Calculated properties

compound, space group, case, theory, remark, result
hexafluoroacetylacetone in its enol form on the clean aluminum (111) surface, -, "coverage 0.91 per nm², intact", rev-vdW-DF2, the same calculation in r2SCAN+rVV10 missed its lab check, adsorption energy E_ads (negative = exothermic) -1.74 eV
hydroxylated anatase TiO2(001) at a terminal OH coverage of 4.7 nm⁻², -, "surface Ti atom (bonded to 6 O, and to O of the adsorbate; 3.9 Å below the adsorbate-free surface's top heavy atom) beside adsorbed atomic O, coverage 0.78 per nm²", HSE06 ΔSCF on r2SCAN+rVV10 geometries, "the real surface's full reconstruction is left out; its calibration, in a metal, may not carry over; a bond of the surface opens; less sure for a transition metal in a compound", "Ti 2p3/2 core-level binding energy (CLBE, from the surface's pre-adsorption vacuum level, aligned to one measured peak) 463.75 eV"
NbN, P-6m2, "migration of the fluorine interstitial, in the fastest direction, along [001], under 1 bar each of HF and H2, as if the solution stayed dilute and no compound formed", RPBE + harmonic transition-state theory on rescaled r2SCAN geometries and vibrations, not checked against measurements, log10 permeability in atoms/(m·s) at 100 °C -70.9; log10 permeability in atoms/(m·s) at 400 °C -31.6; log10 permeability in atoms/(m·s) at 800 °C -13.2
ordered Hf0.5Zr0.5O2, Pc, "substitutional tantalum on the hafnium site, net spin 0 μB at charge -3 and 1 μB at charge -4", DD-r2SCAN, the host also self-traps holes; such values missed their lab check, "E_em^vert (h⁺ capture, initial q = -4) 4.59 eV"
reaction Ru(C2H5)Cp(CO)2* → Ru(C2H5)Cp(CO)* + CO* on Ru(0001) precovered with 5.0 O per nm², -, 1.59 nm² cell, rev-vdW-DF2, this method missed its lab check on clean surfaces' barriers, "forward barrier E_a,fwd, referenced to the adsorbed reactant 0.07 eV; energy of the activated complex relative to the reactant in the gas phase -2.18 eV; transition-state destabilisation relative to the clean surface, both energies referenced to the gas (positive = less stable) 0.50 eV"
a single Re adatom on Pt(111), -, -, r2SCAN+rVV10, -, "nearest-neighbor Pt distance at the saddle point of the minimum-barrier hop 2.37 Å; Δz from the clean surface's topmost atom, at the saddle point of the hop with the lowest activation energy 1.68 Å; Bader charge at the saddle point of the lowest-barrier hop 0.67 e; adatom spin moment magnitude (Hirshfeld) at the lowest-barrier hopping saddle point 2.54 Bohr magnetons"
"aminated monoclinic HfO2(001), with 3.8 bridging NH2 and 3.8 bridging OH per nm²", -, "recoil ejection of O from the surface, kick along the outward normal to the O atom, which has 2 O-Hf bonds to the surface and lies 1.25 Å below the highest atom, 1.06 nm² cell at 0 K, one trajectory after a recoil of 11.03 eV", r2SCAN molecular dynamics, -, instantaneous E_k of O in the surface-normal direction at 55.24 fs 1.37 eV; instantaneous E_k of O in the surface-normal direction at 67.24 fs 1.16 eV
surface reaction Si2Cl6(ads) → SiCl2SiCl3(ads) + Cl(ads) on Co/Si-terminated CoSi(100) initially covered with CH2CHCH2 at 2.6 per nm², -, 1.17 nm² cell, optB88-vdW//rev-vdW-DF2, the same calculation in rev-vdW-DF2 missed its lab check on clean surfaces' barriers; it may split as it lands, "forward barrier E_a,fwd, referenced to the adsorbed reactant 0.20 eV"
OH-terminated amorphous Al2O3 (7.2 OH nm⁻²), -, "O atom (bonded to H and P; donating an H bond to O) of intact adsorbed BuPO3H2, coverage 0.45 per nm²", r2SCAN ΔSCF on r2SCAN+rVV10 geometries, "not checked against measurements; one small patch, and a learned potential made the glass; the surface is metastable, as it has a lower form", core-level O 1s binding-energy shift (relative to O bonded to H and P in gaseous BuPO3H2) -1.49 eV; initial-state part of the O 1s shift (relative to O bonded to H and P in gaseous BuPO3H2) -0.26 eV; final-state (screening) part of the O 1s shift (relative to O bonded to H and P in gaseous BuPO3H2) -1.23 eV
wurtzite-type AlN with boron substituted on 12.5% and gadolinium on 12.5% of the cation sites, -, "stress-free, one quasi-random Al36B6Gd6N48 cell, lowest unconstrained path found for polarization reversal in 48 formula units", LDA, not checked against measurements, ferroelectric switching energy barrier 36.8 meV per formula unit
zinc-blende SiGe, F-43m, "Ni on Si's site, an ordered alloy, charge +1, spin 1/2, about C3v symmetry, nucleus: Ge with 1 Ni at 2.34 Å and 3 Si at 2.39 to 2.43 Å, 2.34 Å from the atom with the most spin, mean of 3 alike", PBEsol on HSE06 geometries, "sensitive to the k-mesh; rough, as it's sensitive to the k-mesh; the isotropic part lacks core polarization", isotropic hyperfine coupling A_iso of the ⁷³Ge nucleus -3.89 MHz; ⁷³Ge axial hyperfine parameter b (defined by A∥ = a + 2b) -1.29 MHz
2×1 reconstruction of the clean Ge(001) surface, -, "reaction Si3H8(g) → SiH(SiH3)2* + H* (dissociative adsorption; SiH(SiH3)2 goes to the Sn atom and H to the Ge atom) at the two atoms of one dimer (bare Ge and bare Sn), 2.56 nm² cell", r2SCAN+rVV10, this method missed its lab check on barriers; a lower path may exist; the saddle covers only part of the step, activation barrier relative to the adsorbed state 0.51 eV; saddle-point energy relative to the separated reactants -0.20 eV
clean W(110) surface, -, "C atom (bonded to H, 2 C and Ru; one of 4 alike) of intact adsorbed Ru(EtCp)2, coverage 0.88 per nm²", r2SCAN+rVV10, "partly dissociated, with a bond stretched by over 18%", carbon–hydrogen bond length 1.08 Å; minimum bond distance r_min(C–C) 1.42 Å; maximum bond distance r_max(C–C) 1.43 Å; carbon–ruthenium bond length 2.29 Å; vertical distance above the highest heavy atom of the adsorbate-free surface 4.3 Å
"amorphous multicomponent oxide with In, Ga and Zn cations in a mole ratio of 1:4:1", -, "O atom (bonded to 1 In and 2 Ga; 3.10 Å from the defect) at an O vacancy (charge +2; the missing O was bonded to 2 Ga and 1 Zn; nearest metals Zn at 2.0 Å, Ga at 2.3 Å, Ga at 2.6 Å, In at 3.0 Å and Ga at 3.7 Å)", HSE06 on r2SCAN geometries, such values missed their lab check; a learned potential made the glass; includes a lasting rearrangement of the glass, ¹⁷O quadrupolar coupling constant C_Q 6.52 MHz
antimony at the coincidence-lattice interface between Mo(110) and bcc Ta(110), -, "one solute atom per 0.63 nm², matched at 9:8 surface cells, rotated by 19.5°, Ta strained by 1.1% and 1.1%", RPBE, "the same calculation in r2SCAN missed its lab check; an idealized interface, with no sites tried inside the Ta; an atom of the conductor has entered the other material", "change in ideal work of separation per segregant atom, Rice-Wang thermodynamic model, segregant on the Ta fracture surface (negative if embrittling) -3.30 eV"
H interstitial near the amorphous Al2O3/amorphous Si3N4 interface, -, "2.4 Å into the amorphous Si3N4 from interface 2, bonded to 1 N at charge +1, bonded to 1 Si at charge -1", HSE06, one site in one model; not converged with the cell's size; its depth differs with its charge; this method missed its lab check, "E_t − E_v (+1/-1), a-Si3N4 2.47 eV; (+1/-1) charge transition level below the CBM of amorphous Si3N4 1.97 eV; E_t − E_v (+1/-1), a-Al2O3 4.61 eV; (+1/-1) charge transition level below the CBM of amorphous Al2O3 0.83 eV"
"the aqueous cleavage of the Si-Si bond of SiF-Si at a corner of a ten-atom cage cut from silicon and capped with H, as on a (111) face (a cluster model of silicon) by HF with H3O⁺", -, "3 further explicit waters, etchant at 1 mol/L, its parts already together, an alternative to the lowest path found, associative path", ωB97M-V/C-PCM//B3LYP-D4, "this method missed its lab check; rough, as a constrained structure stands in for a saddle", maximum Gibbs energy rise from the reactants or any minimum to a later transition state at 25 °C 151.2 kJ mol⁻¹
sixfold-coordinated site on ScF3(100), -, "reaction ScI2* + F* + HI(g) → ScI3* + HF(g) at a top Sc atom (originally bonded to 6 F), 1.62 nm² cell", RPBE//r2SCAN+rVV10, not checked against measurements; a state may be metastable, ΔE_rxn for the ligand-uptake step 1.66 eV
H3PO4-mediated Si–N bond scission in the SiBN model cluster SiF3-NHBH2 in water, -, "3 further explicit waters, etchant at 1 mol/L, associative path", ωB97M-V/SMD//B3LYP-D4, this method missed its lab check, "G_rel of the reactant complex (RC) at 25 °C, with the infinitely separated reactants set to zero 26.3 kJ mol⁻¹; ΔG_TS1 relative to the sum of the isolated reactants (Si–O bond making, T = 25 °C) 30.2 kJ mol⁻¹; Gibbs free energy of the first intermediate (adduct) relative to the separated reactants at 25 °C 10.1 kJ mol⁻¹; relative free energy of the second transition structure (H transfer) at 25 °C, with the sum of the isolated reactants set to zero 62.0 kJ mol⁻¹; Gibbs free energy of the second intermediate (adduct) relative to the separated reactants at 25 °C 31.8 kJ mol⁻¹; Gibbs energy ΔG of the post-reactive complex relative to the reactants at infinite separation (25 °C) -20.6 kJ mol⁻¹"
TaSi2, P6222, "vacancy-mediated migration of tin, on Si's site, paired with a vacancy of Si", r2SCAN, this method missed its lab check, extrinsic diffusion activation energy (fixed vacancy concentration) 0.62 eV
"monolayer HfSSe on monolayer ZrS2, Se-Hf-S from the bottom, in AbC BcA stacking", -, "sites lettered from the bottom, anions in capitals, strained to a common lattice", LDA, not checked against measurements, interlayer sliding energy measured from the AbC AbC registry 43.16 meV per unit cell; interlayer distance between facing atomic planes 3.012 Å; dipole potential step (upper vacuum relative to lower vacuum) 108.1 mV; interlayer shear mode of rigid layers 8.9 cm^-1; wavenumber of the rigid-layer breathing mode 34.6 cm^-1
Mo36Si24N40 in the amorphous state, -, melt-quenched, PBEsol, a learned potential made the glass, typical nearest Si–Si distance 2.64 Å; Si-to-closest-Mo separation (typ.) 2.52 Å; Si-to-closest-N separation (typ.) 1.75 Å; typical nearest Mo–Mo distance 2.68 Å; Mo-to-closest-N separation (typ.) 2.03 Å; typical nearest N–N distance 2.64 Å
amorphous In-Ga oxide (In:Ga = 1:1), -, "O atom (neighbours Ga at 1.84 Å (which has 4 O), Ga at 1.86 Å (4 O), In at 2.16 Å (5 O); 3.61 Å from the defect) at an O vacancy (charge +2; the missing O was bonded to 1 In and 2 Ga; nearest metals Ga at 1.8 Å, In at 1.9 Å, Ga at 2.9 Å, Ga at 3.2 Å and In at 3.7 Å)", LAK ΔSCF on r2SCAN geometries, "not checked against measurements; a learned potential made the glass; without the cell's charged background, about 0.2 eV higher per unit of positive charge", "O 1s chemical shift in binding energy, referenced to the average of all O sites in the defect-free film 0.58 eV"
HfC, Fm-3m, "vacancy-mediated migration of rhodium, on C's site, paired with a vacancy of C", RPBE on r2SCAN geometries, not checked against measurements, solute–vacancy binding enthalpy at 0 K (positive when the pair is bound) 0.29 eV
cassiterite (SnO2), -, "antimony interstitial, in the lowest form on its migration path", DD-r2SCAN, not checked against measurements, "minimum principal component of the elastic dipole tensor, charge state +3, Fermi level at the valence band maximum (positive for expansion) 28.6 eV; intermediate principal value of the elastic dipole tensor (positive = expansive) for charge state +3, Fermi level at the VBM 36.0 eV; largest principal value of the elastic dipole tensor in charge state +3 with the Fermi level at the VBM (positive for lattice expansion) 37.3 eV"
gaseous NbOBr3, -, name: tribromooxoniobium, binary-encounter-Bethe (BEB) theory on G0W0 levels//ωB97X-D3(BJ), not checked against measurements, peak electron-impact TICS 17.8 Å²; electron energy at which the ionization cross section peaks 68 eV
"Si(100)-(2×1), with one H on each dimer atom", -, "etch step F(g) → F (on its neighbour Si), with the surface's Si-Si parted (the first reaction of F• near the Si-Si back bond of (*Si)2(*SiH)SiF), 1.18 nm² cell", r2SCAN+rVV10, its electronic state is in doubt, "zero-point correction to ΔE_r, infinitely separated reactants to product 0.04 eV"
amorphous In-Zn oxide (In:Zn = 1:5), -, "O atom (bonded to 4 Zn; 3.61 Å from the defect) at an O vacancy holding one H (charge -1; as H on metal; the missing O was bonded to 4 Zn; nearest metals Zn at 1.7 Å, Zn at 1.8 Å, Zn at 1.9 Å, Zn at 2.1 Å and Zn at 3.2 Å)", r2SCAN, "such values missed their lab check; a learned potential made the glass; it may ionize in a larger cell; metals trap two of the electrons, and in HSE06 such forms are almost never as stable as charge +1", ¹⁷O quadrupolar coupling constant C_Q 1.28 MHz; quadrupolar asymmetry 0.64
GaSb (F-43m) with Se on 6.25% of the Sb sites (1.1×10²¹ cm⁻³), -, "periodic array of neutral dopants, at the undoped r2SCAN+rVV10 lattice, no spin-orbit coupling", r2SCAN, the same calculation in HSE06 missed its lab check; the sampled k-points may miss some valleys, "optical band gap widening (undoped host, same electron concentration, jellium background) 0.699 eV; Drude effective mass of the pure host with as many conduction electrons on a homogeneous positive background 0.204 m0; Drude plasma frequency of the pristine host with the same electron concentration and a uniform compensating background 2.73 eV"
TiAl, P4/mmm, "free-standing 3.01 nm thick (111) film, indices of the four-atom cell, 13 atomic layers", r2SCAN, "magnetic here, unlike the bulk, perhaps spuriously", "optimized spacing between layers 1 and 2, counted from the top surface 2.308 Å; optimized spacing between layers 2 and 3, counted from the top surface 2.315 Å; optimized spacing between layers 3 and 4, counted from the top surface 2.312 Å"
product complex of the gas-phase ligand exchange Ni(tmeda)Cl2 + Al(C2H5)3 → Ni(tmeda)(C2H5)Cl + Al(C2H5)2Cl, -, triplet; tmeda: tetramethylethylenediamine, r2SCAN-D4//ωB97X-D3(BJ), not checked against measurements, enthalpy relative to the separated reactants at 298 K -117.8 kJ mol⁻¹
the reaction Co(acac)2* → Co(CH3C(O)CHC(CH2)O)(acac)* + H* on Si-terminated CoSi2(111) precovered with 2.7 acac per nm², -, "1.49 nm² cell, acac: acetylacetonate", optB88-vdW//rev-vdW-DF2, "the same calculation in rev-vdW-DF2 missed its lab check on clean surfaces' barriers; the barrier may be far too high, as the path may not begin at the reactant's lowest pose; the surface itself rearranges; the layer rearranges into a higher form than its reference, and a lower one may exist; the search may have missed a lower arrangement of the layer; it binds differently on the clean surface", "transition-state destabilisation relative to the clean surface, both energies referenced to the gas (positive = less stable) 2.27 eV"